The (110) surface plane of ordered GaP0.5As0.5 [Pmc21, orthorhombic] (slab thickness = 6.9 Å) was studied in DFT-PBE, where its ionization energy equals 5.14 eV.
Within DFT-PBE, the (100) surface plane of Ag3PS4 [Pmn21, orthorhombic] (slab thickness = 11.3 Å) is found to have an ionization energy of 5.62 eV.
Within DFT-r2SCAN, the (010) surface plane of LiC [Immm, orthorhombic] (slab thickness = 7.2 Å) is found to have an ionization energy of 6.42 eV.
Within DFT-r2SCAN, the (010) surface plane of ordered Ta0.5Nb0.5P [Pc, monoclinic] (slab thickness = 14.1 Å) is found to have an ionization energy of 4.01 eV.
A nanosheet of Bi5SbTe9 was studied in rev-vdW-DF2, where its ionization energy equals 5.37 eV.
The (11-20) surface plane of GaAl2PAs2 [P3m1, trigonal] (slab thickness = 5.9 Å) was studied in PBE+D3(BJ), where its ionization energy equals 5.33 eV.
Within DFT-HSE06, the (11-20) surface plane of ordered Ga0.4Al0.6Sb [Cm, monoclinic] (slab thickness = 4.3 Å) is found to have an ionization energy of 5.45 eV.
Within DFT (LDA), the (010) surface of Ga5P2As2Sb [Cm] (4.0 Å film) is found to have an ionization energy of 5.34 eV.
The (110) surface plane of antifluorite K2PtCl6 (slab thickness = 3.4 Å) was studied in PBE0@PBE, where its ionization energy equals 8.33 eV.
A sheet of B6C3Se2S was studied in DFT-PBEsol (remark: doubtful), where its ionization energy equals 4.62 eV.
A Hf-for-Ti substitution in a sheet of CdTiCl6 (substitution level 1/4) was studied in DFT (LDA), where its ionization energy equals 7.98 eV.
The (11-20) surface plane of TlAlPAs [P3m1, trigonal] (slab thickness = 6.2 Å) was studied in PBE0@PBE, where its ionization energy equals 6.10 eV.
The (0001) surface of Sc2O3 [R-3c] (9.4 Å film) was studied in DFT-r2SCAN, where its ionization energy equals 8.46 eV.
Within PBE+D3(BJ), a nanosheet of W2MoS4Se2 [Cm, monoclinic] (1-layer) is found to have an ionization energy of 5.52 eV.
Within DFT (LDA), the (11-20) surface plane of alpha-GeTe (slab thickness = 4.2 Å) is found to have an ionization energy of 4.63 eV.
The (001) surface of GeSiO4 [P21] (14.1 Å film) was studied in vdW-DF-C09, where its ionization energy equals 7.97 eV.
Within DFT-PBE, the (11-20) surface plane of ordered Mg0.5Hg0.5S0.75Se0.25 [R3m, rhombohedral] (slab thickness = 8.4 Å) is found to have an ionization energy of 6.04 eV.
A nanosheet of GeBi2Te4 [R3m, rhombohedral] (2-layer-thick film) was studied in DFT-r2SCAN (remark: doubtful), where its ionization energy equals 5.41 eV.
The (11-20) surface of KO3Br [R3m] (9.1 Å film) was studied in HSE06@PBE, where its ionization energy equals 7.62 eV.
Experimentally, GaTe (C2/m) has an ionisation energy of 4.95 eV. A nanosheet of GaTe [R3m, rhombohedral] (3-layer-thick film) was studied in PBE+D3(BJ) (remark: doubtful), where its ionization energy equals 4.71 eV.
The (100) surface plane of ordered Hf0.5Zr0.5O2 [Pmmn, orthorhombic] (slab thickness = 3.6 Å) was studied in DFT-PBE, where its ionization energy equals 6.21 eV.
A sheet of GeSb2Se4 [R3m] (1 layer) was studied in DFT (LDA) (remark: doubtful), where its ionization energy equals 5.10 eV.
Within HSE06@PBE, a nanosheet of WSSe [R3m, rhombohedral] (2-layer-thick film) (remark: doubtful) is found to have an ionization energy of 5.82 eV.
The (11-20) surface of LaYO3 [P3m1] (7.6 Å film) was studied in DFT-PBE, where its ionization energy equals 4.18 eV.